| crystal | symmetry | case | functional | remark | result |
|---|---|---|---|---|---|
| Ge1 Pd2 Sc2 | No. 15 | Au_Pd, 1 of 12 replaced | HSE | - | N(E) within ~0.4 eV of E_F 0.360 states/eV per atom |
| TiAl₃ (titanium trialuminide) | No. 139 | Nb_Ti (site 2 of 2), 12.5% Nb doping | GGA-PBEsol | - | N(E) within ~0.4 eV of E_F 0.362 states/eV per atom |
| Co2 Ni1 Se4 | No. 141 | P_Se, 1 of 16 replaced | r2SCAN+rVV10+SOC | - | N(E) within ~0.4 eV of E_F 0.555 states/eV per atom |
| VCo3 | Pm-3m | - | HSE | - | N(E) within ~0.4 eV of E_F 0.363 states/eV per atom |
| Zr8CN7 | P4/mmm | - | BEEF-vdW | - | N(E) within ~0.4 eV of E_F 0.311 states/eV per atom |
| Al1 Ca2 Ga4 Zn3 | No. 115 | - | r²SCAN | - | N(E) within ~0.4 eV of E_F 0.272 states/eV per atom |
| Hf6C3N2O | P-1 | - | SOGGA | - | N(E) within ~0.4 eV of E_F 0.229 states/eV per atom |
| HfTi2Al4 | I4/mmm | - | GGA-PBEsol | - | N(E) within ~0.4 eV of E_F 0.738 states/eV per atom |
| Nb5Ir7 | Pmm2 | - | HSE | - | N(E) within ~0.4 eV of E_F 0.653 states/eV per atom |
| Hf1 Nb1 O8 Ti2 | No. 25 | - | HISS | - | N(E) within ~0.4 eV of E_F 0.204 states/eV per atom |
| La4BiAs2Te | P2/m | neutral Bi vacancy, 32-atom cell | BEEF-vdW | - | N(E) within ~0.4 eV of E_F 0.540 states/eV per atom |
| B2 PdAl | - | Ga_Pd, 1 of 16 replaced | GGA-PBEsol | - | N(E) within ~0.4 eV of E_F 0.303 states/eV per atom |
| La2 Sb2 Y1 | No. 127 | - | r2SCAN+SOC | - | N(E) within ~0.4 eV of E_F 0.825 states/eV per atom |
| Au2 Ir1 Mg3 | No. 123 | - | r2SCAN+SOC | - | N(E) within ~0.4 eV of E_F 0.308 states/eV per atom |
| Ni2 V1 | No. 12 | - | SG4 | - | N(E) within ~0.4 eV of E_F 0.873 states/eV per atom |
| Al2 Nb1 Ru1 | No. 123 | Cd_Al, 25% Cd doping | LDA | - | N(E) within ~0.4 eV of E_F 0.677 states/eV per atom |
| Au1 Ga1 Ti1 Zn1 | No. 47 | - | LDA | - | N(E) within ~0.4 eV of E_F 0.610 states/eV per atom |
| Ba3 O9 Sc1 Zr2 | No. 164 | K_Ba (site 2 of 2), 1 of 6 replaced | rev-vdW-DF2 | - | N(E) within ~0.4 eV of E_F 0.660 states/eV per atom |
| In1 Mg9 Sn2 | No. 123 | - | AM05 | doubtful | N(E) within ~0.4 eV of E_F 0.358 states/eV per atom |
| Ge6 Rh7 Yb4 | No. 229 | - | r²SCAN | 4f moments left out | N(E) within ~0.4 eV of E_F 0.371 states/eV per atom; maximum site-projected spin moment 0.000 μB |
| Ca1 Co1 Si1 | No. 129 | Rh_Co, 1 of 8 replaced | HSE | - | N(E) within ~0.4 eV of E_F 0.364 states/eV per atom |
| Fe3 Ge2 Ti2 | No. 160 | - | r²SCAN | - | N(E) within ~0.4 eV of E_F 0.573 states/eV per atom; DOS spin polarization near E_F -39.87 %; maximum site-projected spin moment 1.628 μB |
| Co1 Pd2 Pt9 | No. 123 | - | vdW-DF2 | not the ground state | N(E) within ~0.4 eV of E_F 1.423 states/eV per atom; DOS spin polarization near E_F -13.51 %; maximum site-projected spin moment 1.921 μB |
| Ca1 Pd1 Y2 | No. 123 | - | HSE | - | N(E) within ~0.4 eV of E_F 0.743 states/eV per atom |
| ordered TiTa₀.₂₅Nb₀.₇₅C₂ | No. 12 | neutral V_Nb (site 1 of 2), 48-atom simulation cell | r²SCAN | - | N(E) within ~0.4 eV of E_F 0.230 states/eV per atom |
| La1 Se1 Sn1 | No. 129 | neutral V_La, 24-atom simulation cell | r²SCAN | - | N(E) within ~0.4 eV of E_F 0.482 states/eV per atom |
| Al2 As1 B2 In4 Sb7 | No. 44 | - | r²SCAN | - | N(E) within ~0.4 eV of E_F 0.110 states/eV per atom; mixing enthalpy with respect to Amm2 In₂AlBAs₄ and Amm2 In₂AlBSb₄ 47.61 meV/atom |
| Co1 La1 | No. 194 | Au_Co, 1 of 16 replaced | r²SCAN | - | N(E) within ~0.4 eV of E_F 0.680 states/eV per atom; DOS spin polarization near E_F 9.63 %; maximum site-projected spin moment 1.124 μB |
| Ga1 Mg1 Pt2 | No. 139 | neutral V_Mg, 32-atom simulation cell | r²SCAN | - | N(E) within ~0.4 eV of E_F 0.213 states/eV per atom |
| Bi2 Cd2 Sc1 Zr1 | No. 115 | - | r²SCAN | - | N(E) within ~0.4 eV of E_F 0.569 states/eV per atom; mixing enthalpy with respect to P4/nmm CdScBi and P4/nmm CdZrBi 34.17 meV/atom |
| Ni1 Sc1 Sn1 | No. 189 | - | EV93 | - | N(E) within ~0.4 eV of E_F 0.412 states/eV per atom |
| ordered CaMg₁.₅Zn₀.₅ | No. 194 | - | r²SCAN | - | N(E) within ~0.4 eV of E_F 0.540 states/eV per atom |